r²SCAN gives Ca interstitial at the Lomer dislocation in silicon [Fd-3m] (Burgers vector 1/2⟨110⟩, line along ⟨110⟩, glide plane (001), core structure: 5/7 ring, one defect per 15.4 Å of line) (remark: the crystal between the cell's cores is strongly sheared) a nearest-neighbor distance of Ca at the dislocation core, charge state +2 of 2.87 Å, a q_Löwdin(Ca) at the dislocation core, defect charge q = +2 of 1.76 e, a lowest-energy site to core center distance (q = +2) of 0.3 Å and an excess Voronoi volume of its most stable site in the clean dislocation core, for charge state +2 of 5.0 %.